crystal, space group, system, functional, remark, result
cubic ScZr4Ti3Fe16, #215, -, DFT (PBEsol), -, largest atom-resolved magnetic moment 1.70 μ_B; magnetization 0.82 T; absolute value of the spin polarization at EF 4 %; E(lowest non-FM order) − E(FM) 79 meV per magnetic atom
orthorhombic TiSiH, #63, -, DFT (r2SCAN), -, ΔHf -0.36 eV/atom
orthorhombic iron ditelluride, #62, "(410)-oriented surface, without spin polarization", r2SCAN+rVV10, -, surface formation energy 0.82 J m⁻²
orthorhombic MnRhB, #38, -, DFT (r2SCAN), the magnetic order is undecided, net magnetic moment μ 0.52 μ_B/atom